Calculated properties

| Formula | Space group | Theory | Remark | Result |
|---|---|---|---|---|
| Al8 Ga1 N10 Sc1 | No. 12 | HSE06 | - | average distance between Ga and its 6 nearest neighbours 2.077 angstrom; average distance between Sc and its 6 nearest neighbours 2.136 angstrom |
| Al1 Fe2 Ga1 H12 K2 | No. 5 | r2SCAN | doubtful | average distance between Ga and its 6 nearest neighbours 1.838 angstrom |
| Cu2 Ga1 O4 Y1 | No. 44 | r2SCAN | - | average distance between Ga and its 6 nearest neighbours 2.046 angstrom |
| Al1 Ga3 Ge2 O10 | No. 8 | r2SCAN | - | average distance between Ga and its 6 nearest neighbours 2.008 angstrom; average distance between Al and its 6 nearest neighbours 1.943 angstrom |